| compound | measured | functional | remark | result |
|---|---|---|---|---|
| cubic Si(110)/cubic ZnS(110) stack | - | r2SCAN+rVV10 | - | work per unit area to separate the interface into two free surfaces 2.12 J m⁻²; minimum distance across the interface d_min 2.24 angstrom; dipole potential step across the interface 0.331 eV |
| body-centered tetragonal In(101)/orthorhombic Ta5B6(111) stack | - | r2SCAN+rVV10 | - | work per unit area to separate the interface into two free surfaces 2.41 J m⁻²; minimum distance across the interface d_min 2.44 angstrom; work function difference (In minus Ta5B6) -0.392 eV |
| film of Ag(111) on Al2O3(100) (β-gallia type) | Ag on Al2O3: work of adhesion = 0.325 J/m² (liquid metal, sessile drop) | r2SCAN+rVV10 | this method failed a lab check: a work of adhesion's change between two substrates | reversible work per unit area to separate the interface into two free surfaces 0.510 J m⁻²; W_adh (upper limit 2 × metal surface energy) 0.512 J m⁻²; contact angle 126 ° |
| Fm-3m YH2(111) on Cmcm Al2TiO5(010) | - | r2SCAN+rVV10 | this method failed a lab check: work of separation | work per unit area to separate the interface into two free surfaces 1.41 J m⁻² |
| C2/c Nb2O5(100) on Fm-3m HfO2(110) | - | r2SCAN+rVV10 with HSE06 band edges | - | barrier height for holes going from Nb2O5 to HfO2 -0.394 eV; barrier height for electrons going from HfO2 to Nb2O5 -1.72 eV |
| fcc Ag(111)/cubic AuZn(111) stack | - | r2SCAN+rVV10 | - | work per unit area to separate the interface into two free surfaces 2.14 J m⁻²; minimum distance across the interface d_min 2.59 angstrom; work function difference (Ag minus AuZn) 0.0139 eV |
| monoclinic PaOBr3(10-1) grown on orthorhombic Sb2S3(101) | - | r2SCAN+rVV10 with HSE06 band edges | - | barrier height for holes going from PaOBr3 to Sb2S3 -1.89 eV; barrier height for electrons going from Sb2S3 to PaOBr3 -0.872 eV |
| bcc Li(111)/hexagonal Cr2AlC(0001) stack | - | r2SCAN+rVV10 | - | work per unit area to separate the interface into two free surfaces 2.24 J m⁻²; minimum distance across the interface d_min 2.75 angstrom; work function difference (Li minus Cr2AlC) -1.82 eV |